1. NaDyS2 (space group R-3m): r2SCAN meta-GGA ratio of bulk modulus to shear modulus 1.48, vl 4.56 km s⁻¹, transverse sound velocity 2.72 km s⁻¹, average sound velocity 3.01 km s⁻¹, Debye temperature θD 317 K, minimum phonon thermal conductivity 0.70 W m⁻¹ K⁻¹
2. NbMn4Rh (space group F-43m): r2SCAN meta-GGA (remark: metallic, and in good metals electrons carry most of the heat) ratio of bulk modulus to shear modulus 1.18, vl 5.05 km s⁻¹, transverse sound velocity 3.19 km s⁻¹, average sound velocity 3.51 km s⁻¹, Debye temperature θD 433 K, minimum phonon thermal conductivity 1.1 W m⁻¹ K⁻¹